First-principles data

According to HSE, interstitial H near the a-SiO2/a-InGaZnO4 interface in structure model 2 (1.5 Å inside a-SiO2 from interface 1, O coordination number 1 (q = +1) and 1 (q = -1)) (remark: one site in one model; shallow levels aren't counted; its depth differs with its charge) has a stable charge state across the a-InGaZnO4 band gap of 1 e. At the HSE level, Ga_Al near the a-Al2O3/a-InGaZnO4 interface (0.5 Å from interface 1 in a-Al2O3, coordinated by 4 O) (remark: one site in one model; shallow levels aren't counted) shows a stable charge state across the a-InGaZnO4 band gap of 0.00 e. At the HISS level, O-deficient site (V_O) with added H close to the a-HfO2/a-InGaZnO4 interface (1.1 Å deep in a-HfO2, measured from interface 1) (remark: one site in one model; shallow levels aren't counted; the passivant doesn't stay bonded at the defect; a nearby site is lower; a lower state of another sort isn't counted; includes a wider rearrangement of the stack) shows a stable charge state across the a-InGaZnO4 band gap of 3 e.